{"compound": "YP₇", "space_group": "P2₁/c", "method": "r2SCAN shifted to the HSE06 gap", "calculated optical absorption onset relative to Eg [eV]": 0.36, "direct absorption edge (α = 10 μm⁻¹) [eV]": 1.95, "linear absorption coefficient (direct transitions, 589 nm) [per μm]": 11, "photovoltaic efficiency limit of a 0.5 μm film from direct optical transitions [%]": 22.9}
{"compound": "Mn₃Pt₇", "space_group": "C2/m", "method": "DFT (r2SCAN)", "bulk resistivity times mean free path along the axis where the product is largest [×10⁻¹⁶ Ω m²]": 20.0}